DFT results

formula & symmetry & system & method & remark & substitution energy [eV] \\
\hline
NiAs-type titanium monoselenide & #194 & substitutional scandium impurity at the titanium site (Sc_Ti), substituted fraction x = 1/18 & optB86b-vdW & doubtful: it includes the strain energy of another functional's geometry & -0.8 \\
Sc2Rh5ZnB2 & #127 & substitutional gallium impurity at the boron site (Ga_B), substituted fraction x = 1/8 & PBEsol & - & 1.3 \\
YAlGeO5 & Pbam & F substituting for O (next to 2 Ge), 1 in 20 & LDA & doubtful: it includes the strain energy of another functional's geometry & 1.7 \\
rock-salt indium arsenide & #225 & substitutional sulfur impurity at the arsenic site (S_As), substituted fraction x = 1/16 & LDA & - & -1.4 \\